First-principles data

tetragonal perovskite BaTiO3 was studied in DFT (PBE), where its lattice parameter a equals 3.985 angstrom and its unit cell dimension c equals 4.202 angstrom. When it is measured, a = 4.01 Å.
TmAu2 (space group I4/mmm) was studied in OFR2, where its lattice parameter a equals 3.644 angstrom and its unit cell dimension c equals 8.851 angstrom. When it is measured, a = 3.648, c = 8.9 Å (MoSi2 type).